DFT results

With DFT (PBE), we obtain for SrCa6Ge (P4/mmm) (remark: doubtful: the k-mesh, or the interpolation on it, may be too coarse) an electronic density of states near the Fermi level (within about 0.2 eV) of 0.823 states/eV per atom.